Computed values

* Si-doped GaN (P63mc, 1.39% of Ga sites substituted, 6.1×10²⁰ cm⁻³), periodic array of neutral dopants, at the undoped r2SCAN lattice, no spin-orbit coupling: LAK on r2SCAN geometries (remark: not checked against measurements) shift on doping of the lowest level into which the valence band edge splits -0.356 eV, spectral weight of the lowest level into which the valence band edge splits 9 %, shift on doping of the second-lowest level into which the valence band edge splits -0.002 eV, spectral weight of the second-lowest level into which the valence band edge splits 89 %
* Ru(C6H6) on the Ru/Si-terminated CsCl-type RuSi(110) surface: RPBE//rev-vdW-DF2 (remark: the same calculation in rev-vdW-DF2 missed its lab check) formation energy (against Ru(s), CH4(g) and H2(g)) 7.25 eV
* N-doped m-HfO2 (P21/c), 3.12% of anion sites substituted, with 1.56% compensating O vacancies, clamped to the polar phase's (001) plane at +2% biaxial strain, in its own lowest orientation, Hf32O61N2 cell: r2SCAN+rVV10 volume per cation site 34.45 Å³, mean in-plane stress (positive if tensile) -0.2 GPa
* elemental silicon (Fd-3m, #227), substitutional Bi solute on the Si site at a coherent (111) twin boundary, charge +1, relative to its site in the bulk: HSE06 on r2SCAN geometries (VASP) (remark: not checked against measurements) site energy (1.2 Å from the fault's middle, in hexagonal stacking) -0.063 eV, site energy (2.0 Å from the fault's middle, in cubic stacking) 0.003 eV
* amorphous indium gallium oxide (In:Ga = 1:1 in atomic ratio) with interstitial hydrogen, charge -1, as a hydroxyl whose O is bonded to In at 2.09 Å, In at 2.23 Å, with the next O 1.66 Å from H: r²SCAN (remark: a learned potential made the glass; this method's wavenumbers just missed their lab check) harmonic O-H stretch wavenumber 3347 cm-1, O-H bond length 0.980 Å, Bader charge of H 0.59 e
* pristine NiSi(010) in the Pnma setting with b as the smallest lattice parameter, Si atom (bonded to 2 H and N, and to 2 Ni and Si of the surface) of intact adsorbed SiH3(NiPr2), coverage 0.89 per nm²: r2SCAN+rVV10 (remark: the thin slab distorts; the surface is metastable, as it has a lower form) shortest bond length Si-H 1.48 Å, longest bond length Si-H 1.65 Å, bond length Si-N 1.84 Å, shortest bond length Si-Ni (to the surface) 2.19 Å, longest bond length Si-Ni (to the surface) 2.30 Å, bond length Si-Si (to the surface) 2.62 Å
* CH3C(C)CCH adsorbed on the Ru(0001) surface: r2SCAN+rVV10//rev-vdW-DF2 (remark: the same calculation in rev-vdW-DF2 missed its lab check) formation energy (against CH4(g) and H2(g)) 4.49 eV
* densified amorphous SiO2, one Xe atom, at one cell's bottleneck, in a ring of 8 Si and 8 O atoms, centred 1.69 Å from the nearest atom of the undisturbed glass, closest contact Xe to O 2.70 Å, at the transition state: r2SCAN+rVV10 (remark: the glass is a bond-switching model) Bader charge of Xe 0.08 e, largest displacement of an atom of the glass 1.05 Å, strain energy of the glass 2.01 eV, strain energy that stays once the gas is removed 0.08 eV
* an isolated pair of neutral F and K atoms, lowest electronic state found: scalar-relativistic r2SCAN highest occupied orbital energy (0.9 Å apart) -2.86 eV, highest occupied orbital energy (1 Å apart) -2.79 eV, highest occupied orbital energy (1.1 Å apart) -2.73 eV, highest occupied orbital energy (1.2 Å apart) -2.83 eV, highest occupied orbital energy (1.3 Å apart) -3.36 eV, highest occupied orbital energy (1.4 Å apart) -4.11 eV
* V_O near the a-Al2O3/a-InGaZn4O7 interface, 2.2 Å into the amorphous InGaZn4O7 from interface 1, total charge +1, reaction: H in the O vacancy → the vacancy + H on a nearby anion: r²SCAN (remark: one path at one site in one model; not checked against measurements) forward barrier 1.52 eV, reverse barrier 1.57 eV, reaction energy (final less initial state) -0.05 eV
* N dangling bond (backed by two Si) near the interface of Si3N4 on the polar faces of GaN, 3.3 Å into the amorphous Si3N4 from interface 2, the N face, (000-1), of GaN against Si3N4, total charge 0, reaction: N-H → bare N + H on a nearby anion: r²SCAN (remark: one path at one site in one model; the reactants have a lower arrangement; not checked against measurements) energy of the initial state relative to the neutral passivated site alone 0.31 eV
* gas-phase dissociative electron attachment e⁻ + HfCl4(NMe3) → HfCl3(NMe3) + Cl⁻: PBE0-D3(BJ)//ωB97X-D3(BJ) (remark: not checked against measurements) thermochemical threshold energy at 0 K 1.53 eV